cubic Zr3N4, Co(Zr), 1 of 12 replaced by hybrid DFT (HSE06) -> calculated electronic gap between occupied and empty levels 0.000 eV
ScVF6 (scandium vanadium fluoride) (No. 225) by PBEsol+DMFT -> maximum long-time d-shell magnetic moment in the paramagnetic phase 1.959 Bohr magnetons, highest instantaneous on-site magnetic moment of the d electrons 2.079 Bohr magnetons
VAlO3 (vanadium aluminum oxide) (No. 11), (100) slab, thickness t = 19.6 Å by hybrid DFT (HSE06) (remark: not the ground state) -> valence band maximum below the vacuum level 6.2 eV
Co2ZrSi2 (cobalt zirconium silicide) (No. 139), Au(Si), 1 of 10 replaced by DFT (r2SCAN) -> length of lattice vector a 3.748 Å, c-axis lattice parameter 9.694 Å, mean dopant-site bond length (CN = 5) 2.450 Å, lattice volume change on a per-atom basis 2.530 %
IrPTe (P21/c) by vdW-DF-C09 -> calculated E_gap 0.6 eV
W-Ir-Al compound WIr2Al8 (No. 71), (001) slab, thickness t = 5.5 Å by DFT (r2SCAN) -> surface energy γ 2.0 J/m^2
Mo-Ir-Al compound MoIr3Al2 (No. 123) by vdW-DF3-opt1 -> density of states N(E) averaged over approximately E_F ± 0.2 eV 0.326 states/eV per atom
TaMo4Se10 (tantalum molybdenum selenide) (No. 1), W(Mo) (site 3 of 4), 1 of 8 replaced by rVV10 -> ΔE_sub 0.4 eV
paolovite (Pd2Sn), Ti(Sn), 1 of 8 replaced by DFT-PBEsol -> ΔE_sub -0.1 eV
Y-Rh-Pd-Ga compound YRh2PdGa4 (No. 166), (11-20) slab, thickness t = 10.5 Å by DFT (r2SCAN) -> surface energy γ 1.4 J/m^2
Sr4S3 (strontium sulfide) (No. 166) by r2SCAN+SOC -> density of states N(E) averaged over approximately E_F ± 0.2 eV 0.230 states/eV per atom
Y-Lu-Ni-In compound YLu2Ni3In3 (No. 38) by DFT-PBEsol -> density of states N(E) averaged over approximately E_F ± 0.4 eV 0.672 states/eV per atom, excess enthalpy over a mechanical mixture of P-62m YNiIn and P-62m LuNiIn 1.378 meV per atom